Simulation summary

[r2SCAN+rVV10] LaScAl4 [R-3m]: net spin moment = 0.00 μB per atom
[DFT (r2SCAN)] ZrCuSiAs-type LaMnAsO [P4/nmm, No. 129], C_i defect: C binding energy (one added atom) = -1.94 eV, relaxation volume of one C interstitial = 1.4 Å³, Δμ_tot of the cell upon incorporation of a single C atom = 0.00 μB
[DFT (r2SCAN)] Fe5Ni6Ge [P4/mmm, No. 123]: bulk modulus B = 188 GPa
[DFT (r2SCAN)] NaPd3B [Pm-3m, No. 221]: shear elastic modulus = 53 GPa, modulus of elasticity in tension = 140 GPa
[DFT (r2SCAN)] Mg4HgS5 [Cmc2_1, No. 36]: formation energy = -1.36 eV atom⁻¹
[hybrid DFT (HSE06)] Ca11Fe2N10 [Cm]: theoretical energy gap = 1.60 eV
[DFT (r2SCAN)] PbBiO2Cl [Cmcm, No. 63]: formation energy = -1.43 eV atom⁻¹
[DFT (r2SCAN)] TmPd2In [Fm-3m, No. 225]: atomic volume = 18.6 Å^3/atom
[DFT (r2SCAN)] CaPdF6 [R-3, No. 148]: ρ = 3.80 g cm⁻³, ΔE vs. competing phases = -84 meV/atom, cohesion energy = 3.96 eV atom⁻¹; vs measured: density 3.8 g/cm³ (LiSbF6 type, direct density measurement)
[DFT (r2SCAN)] BaAl2Te2Se2 [Cccm, No. 66]: net spin moment = 0.00 μB per atom
[hybrid DFT (HSE06)] Mg3Se2S [Cc, No. 9]: theoretical energy gap = 3.80 eV
[r2SCAN+U] YIG (Y3Fe5O12) [Ia-3d, No. 230]: site magnetic moment (max.) = 3.98 μB, μ0M = 0.24 T, energy gain of the FM state over the most stable alternative spin configuration = -191 meV per magnetic atom; vs measured: ordered moment 3.75 μB (garnet, for Fe, octahedral (a) site, polarized neutron diffraction), saturation magnetisation 0.18 T (garnet)
[r2SCAN+U+rVV10] Ti2VO6(110) [P4_2/mnm, No. 136]: surface energy per unit area = 1.02 J m-2
[r2SCAN+rVV10] Y4PtSe3(010) [Cmcm, No. 63]: vacuum work function = 2.84 eV
[r2SCANh] η2-CuAl, elements: metals: lowest E_f (antisite pair) = 0.70 eV
[DFT (r2SCAN)] rock-salt LuS [Fm-3m]: ρ = 8.92 g cm⁻³, ΔE vs. competing phases = -16 meV/atom, cohesion energy = 5.71 eV atom⁻¹, DOS(EF) = 0.41 per eV per atom
[DFT (r2SCAN)] Zn16Hf7WO32 [C2/m]: ρ = 7.01 g cm⁻³, ΔE vs. competing phases = 89 meV/atom, cohesion energy = 5.37 eV atom⁻¹
[DFT (r2SCAN)] Al2SbAs(110) [P-4m2, No. 115]: surface energy per unit area = 0.92 J m-2
[DFT-PBEsol] Mo24Si7P [Im-3, No. 204]: bulk modulus B = 269 GPa
[DFT (r2SCAN)] Hf5ZrN3(10-1) [C2/m, No. 12]: vacuum work function = 3.48 eV
[DD-r2SCANH with spin-orbit coupling] rubidium aluminate (RbAlO2) [Fd-3m, No. 227]: DD-r²SCANH direct–fundamental gap difference Eg,dir − Eg = 0.00 eV
[DFT (r2SCAN)] Ca3MgGe2O8 [P2_1/c, No. 14]: theoretical energy gap = 4.45 eV
[DFT (r2SCAN)] TmRu2Si2 [I4/mmm, No. 139]: atomic volume = 16.2 Å^3/atom
[DFT (r2SCAN)] Li3Cu2O4(101) [C2/m, No. 12]: surface energy per unit area = 0.53 J m-2